Calculations on Cu3AgP8 (P21/c) with HSE06 yield a theoretical lowest direct bandgap of 1.51 eV.

Calculations on Rb2MgSnTe4 (I-42m) with r²SCAN+rVV10 yield a ΔEf of -0.9 eV/atom.

Calculations on the (100) La4Rh6O19 surface (I23) with r²SCAN yield a surface energy per unit area of 1.3 J/m2.

Calculations on orthorhombic MgB12C2 (temperature: 300) with Boltzmann equation in r²SCAN yield an average lattice thermal conductivity at 300 K (r2SCAN) of 40.8 W m-1 K-1, a κ_lat along the lowest-conductivity axis (T = 300 K, BTE, r²SCAN) of 27.06 W m-1 K-1, a max/min LTC anisotropy at 300 K (DFT-r2SCAN + BTE) of 1.77, an average relative linewidth ⟨Γ/ω⟩ at 300 K from the r2SCAN phonon Boltzmann equation of 0.27 % and a fractional contribution of intermode tunnelling to κph at T = 300 K from the phonon Boltzmann equation in r2SCAN of 1.39 %.

Calculations on AlTiNbO6 (P42nm) with Meep, on r²SCAN with the gap of HSE06 yield a wire-grid polarisation extinction ratio for 193 nm light of 25.7 dB and a WGP transmission T (λ = 193 nm) of 28 %.

With r²SCAN, we obtain for NiCd (Fd-3m) a K0 of 106 GPa.

With r²SCAN+U, we obtain for Cu2PdO3 (P42/mmc) a maximum atomic magnetic moment μ_max of 0.60 μB, a volume magnetization μ0M of 0.00 T, an unsigned degree of spin polarisation at EF of 0.00 % and an energetic preference for ferromagnetism over the lowest-lying alternative ordering of -15 meV per magnetic atom.

With r²SCAN, we obtain for Cr3Tc2C4 (R3m) a shear modulus μ of 216 GPa and an E of 536 GPa.

With HSE06, we obtain for CsK2P (Fm-3m) a theoretical Eg of 2.1 eV.

Calculations on Li2HfTiRhIrGeSi (R3m) (temperature: 900, bands: hse06, carriers: holes, doping: 19) with strained cells' levels (r²SCAN, without spin-orbit coupling) yield a deformation potential constant for holes of 1.6 eV.

Calculations on MnF3 (R-3c) with HSE06 yield a theoretical Eg of 1.1 eV.

Calculations on Ca2PbZr3O9 (Pnma) (temperature: 300) with Boltzmann equation in r²SCAN yield a direction-averaged lattice contribution to the thermal conductivity at 300 K from Boltzmann transport theory at the r2SCAN level of 1.68 W m-1 K-1, a κ_lat along the lowest-conductivity axis (T = 300 K, BTE, r²SCAN) of 1.57 W m-1 K-1, a max/min LTC anisotropy at 300 K (DFT-r2SCAN + BTE) of 1.19, a mean relative phonon linewidth at 300 K (r2SCAN) of 4.4 % and a wave-like tunneling fraction of the lattice thermal conductivity at 300 K calculated with r2SCAN of 49 %.

With r²SCAN, we obtain for LiGe (I41/amd) a second-highest principal plasma energy divided by the highest of 1, a solar absorptivity of a planar surface of 30 %, a visible light transmittance of a film 10 nm thick of 17 %, a localized surface plasmon resonance quality factor −ε1/ε2 at 633 nm of 0.35, a 633 nm reflectivity of 67 % and a difference in %R between polarizations (λ = 633 nm) of 10 points.

Calculations on RaVO3 (P63/mmc) with r²SCAN yield a magnetic moment per atom of 0.2 μ_B/atom.

Calculations on Sc4As3Se (Cmmm) with r²SCAN yield a K0 of 91 GPa.

Calculations on Na2Ni3O7 (P-1) (temperature: 600, bands: hse06, carriers: holes, doping: 19) with r²SCAN's bands fitted to HSE06's (with spin-orbit coupling) yield a band-gap energy of the bands employed, from HSE06 with spin-orbit coupling (SOC) of 2.59 eV.

Calculations on Ge2Te3 (R-3m) with r²SCAN+rVV10 yield a density ρ of 6.36 g/cm3, an energy relative to the most stable decomposition products of 47 meV/atom, an atomization energy per atom of 3.13 eV/atom and a total DOS at the Fermi energy of 0.52 per eV per atom.

With r²SCAN+rVV10, we obtain for In2GaAlSiTe4 (P1) an a-axis lattice thermal conductivity at 300 K (r2SCAN, phonon BTE) of 4.20 W m-1 K-1, a b-axis κl at T = 300 K obtained by solving the BTE with the r²SCAN functional of 3.81 W m-1 K-1, a κph ∥ c (300 K, BTE, r2SCAN) of 3.96 W m-1 K-1, a mean free path above which phonons carry half of the heat at 300 K (Boltzmann transport, r²SCAN) of 104.3 nm, an isotope-pure κph at T = 300 K, averaged over directions (BTE, r2SCAN) of 4.13 W m-1 K-1 and a 4ph scattering rate Γ_4ph normalised by the total rate for heat-carrying modes at 300 K (BTE with r2SCAN force constants) of 8.0 %.

Calculations on Cs2Cu2W3O12 (P212121) with r²SCAN+U yield a density ρ of 5.79 g/cm3 and an energy relative to the most stable decomposition products of 76 meV/atom.

With PBEsol, we obtain for V2SiAs (P-6m2) a magnetic moment per atom of 0.0 μ_B/atom.

Calculations on GaHf2TaO8 (I-42m) with r²SCAN yield a density ρ of 9.64 g/cm3, an energy relative to the most stable decomposition products of 58 meV/atom and an atomization energy per atom of 7.04 eV/atom.

Calculations on the (210) NiZnAl4 surface (P4/mcc) (no spin) with r²SCAN yield a surface energy per unit area of 1.3 J/m2.

Calculations on TiGe2O6 (P-31m) (temperature: 300) with Boltzmann equation in PET-MAD, on a structure that the potential relaxed and DFT didn't yield a mean phonon thermal conductivity κph at 300 K from the Peierls-Boltzmann equation with a learned interatomic potential of 11.71 W m-1 K-1, a lattice thermal conductivity (LTC) along the highest-LTC direction, MLFF-based BTE, 300 K of 11.87 W m-1 K-1, a lowest directional lattice thermal conductivity at 300 K from the Boltzmann transport equation with a machine-learning interatomic potential of 11.39 W m-1 K-1, an anisotropy factor κ_lat(max)/κ_lat(min) at T = 300 K from the BTE with MLIP force constants of 1.04, a Tr(κL)/3 of the isotope-pure crystal at 300 K from the phonon Boltzmann equation with an ML interatomic potential of 11.94 W m-1 K-1 and a mean relative phonon linewidth at 300 K (BTE, machine-learning potential) of 1.69 %.

With phonons alone in r²SCAN, at 300 K, we obtain for YMg5Pd (Cmcm) (spin-orbit: if heavy) a r2SCAN electron-phonon resistivity at 300 K, SOC-corrected where applicable of 15.18 μΩ·cm and an electron mean free path λ at 300 K (r2SCAN, with any SOC correction) of 13.4 nm.